DFT results

We ran r²SCAN+rVV10 on Rb2ZnSiS4 in I-42m, no. 121 and found that its heat of formation is -1.18 eV per atom. We ran DFT-r2SCAN on Na2(BF4)F in I-42m and found that its heat of formation is -2.89 eV per atom. When LiFeVO4 in Cmcm, no. 63 is calculated with DFT-r2SCAN, the heat of formation is -2.23 eV per atom. When NiMnO2(OH)2 in P21/c is calculated with r²SCAN+rVV10, the heat of formation is -1.51 eV per atom. When FeSbAs in Pmn21, no. 31 is calculated with DFT-r2SCAN, the heat of formation is -0.01 eV per atom. When Rb2PbO2F2 in Pbam, no. 55 is calculated with DFT-r2SCAN, the heat of formation is -2.00 eV per atom. When Zr7Be2Te2 in Imm2 is calculated with DFT-r2SCAN, the heat of formation is -0.44 eV per atom. We ran rev-vdW-DF2 on Si2O3Br2 in C2, no. 5 and found that its heat of formation is -2.08 eV per atom. We ran DFT-r2SCAN on KNaTa2O6 in R-3, no. 148 and found that its heat of formation is -2.87 eV per atom. When PbGeTe2 in R3m is calculated with DFT-r2SCAN, the heat of formation is -0.23 eV per atom. We ran DFT-r2SCAN on RhSi2 in Fm-3m, no. 225 and found that its heat of formation is -0.50 eV per atom. We ran DFT-r2SCAN on BaPbV2O6 in I4mm, no. 107 and found that its heat of formation is -2.52 eV per atom.